DFT results

hybrid DFT (HSE06) predicts that Al9O12(AsO4) (P21) has a theoretical E_g of 6.01 eV. Experiment gives PbS (phase not stated) a band gap of 0.4 eV (298 K, depends on assumed effective masses, p-n junction measurements). hybrid DFT (HSE06) predicts that PbS (P-6m2) has a theoretical E_g of 0.91 eV. DFT (r2SCAN) gives monoclinic Pd3Te2 (P21/m, monoclinic) a theoretical E_g of 0.00 eV. DD-r2SCANH with spin-orbit coupling gives trigonal BaSn2TeSe2 (P-3m1, trigonal) a theoretical E_g of 1.10 eV.